Calculated properties

According to r²SCAN+rVV10, the polar Pca2₁ phase of ZrO2 with 6.25 cat.% Ce ((111) film, +2% biaxial strain, one Zr30Ce2O64 SQS) has an effective coordination of Ce atoms of 6.6, an average first-shell bond length of Ce of 2.276 Å, an effective coordination of Zr atoms of 6.6, an average first-shell bond length of Zr of 2.156 Å, an effective coordination of O atoms of 3.3 and an average first-shell bond length of O of 2.162 Å.